Task: estimate the LAK on r2SCAN geometries result for an O atom (bonded to 3 In and 1 Ga; 3.33 Å from the defect) at an O vacancy with one H 2.1 Å away (charge -1; as H on metal; the missing O was bonded to 3 In and 1 Zn; the metals nearest to the vacant site are Zn at 1.7 Å, In at 1.7 Å, In at 2.1 Å, In at 2.6 Å and Zn at 3.6 Å) in a-In–Ga–Zn–O with cation ratio In:Ga:Zn = 2:1:2 (remark: such values missed their lab check; a learned potential made the glass; it may ionize in a larger cell; metals trap two of the electrons, and in HSE06 such forms are almost never as stable as charge +1).
Answer: ¹⁷O NMR quadrupolar coupling parameter C_Q -4.44 MHz